PBEsol on r2SCAN geometries predicts that La on Zr's site (2.5 Å into the orthorhombic Hf0.5Zr0.5O2 from the electrode's outer plane that the polarization points towards; nearest its centre are La at 0.0 Å, O at 2.3 Å and O at 2.4 Å) in a stack of TiN(111)/orthorhombic Hf0.5Zr0.5O2/TiN(111) stack (remark: atoms' shifts narrowly missed their lab check; one small model of the interface; the stack's own moments are left out) has a defect-induced Ti 2p core-level binding-energy shift without final-state effects, for an individual atom 3.6 Å from the defect centre of 0.03 eV, a defect-induced Zr 3d core-level binding-energy shift without final-state effects, for an individual atom 3.6 Å from the defect centre of 0.05 eV and a defect-induced Zr 3d core-level binding-energy shift without final-state effects, for an individual atom 3.7 Å from the defect centre of 0.04 eV.

PBEsol on r2SCAN geometries predicts that H on O's site (2.0 Å into the monoclinic HfO2(010) from the electrode's outer plane; nearest its centre are H at 0.0 Å, Ti at 2.1 Å and Hf at 2.2 Å) in a stack of TiN(001)/m-HfO2(010)/TiN(001) stack with 3.7 extra O atoms per nm² (remark: atoms' shifts narrowly missed their lab check; one small model of the interface) has a defect-induced Ti 2p core-level binding-energy shift without final-state effects, for an individual atom 2.1 Å from the defect centre of -0.44 eV, an initial-state contribution to the defect-induced Hf 4f binding-energy shift ΔEB of an individual atom 2.2 Å from the defect center (algebraically lower of 2 distinct shifts at that distance) of 0.07 eV, a defect-induced initial-state Hf 4f binding-energy shift for one atom 2.2 Å from the defect center (higher-valued of 2 site types at that distance) of 0.15 eV, a defect-induced O 1s core-level binding-energy shift without final-state effects, for an individual atom 2.6 Å from the defect centre of 0.16 eV, an initial-state contribution to the defect-induced O 1s binding-energy shift ΔEB of an individual atom 2.7 Å from the defect center (algebraically lower of 2 distinct shifts at that distance) of 0.09 eV and a defect-induced initial-state O 1s binding-energy shift for one atom 2.7 Å from the defect center (higher-valued of 2 site types at that distance) of 0.16 eV.